Calculated properties

When PbLaFeSnO6 (Pc, monoclinic) is calculated with HSE06 (remark: not the ground state), the elastic-constant Debye temperature T_D is 432.7 K. We ran PET-MAD-S 1.6 (machine-learned potential) on MgZrPd2 (P63/mmc, hexagonal) and found that its elastic-constant Debye temperature T_D is 283.1 K. We ran LDA on NaRuS2 (P-3m1) and found that its elastic-constant Debye temperature T_D is 340.9 K. We ran r2SCAN on MnSnF6 (P-1, triclinic) and found that its elastic-constant Debye temperature T_D is 294.6 K.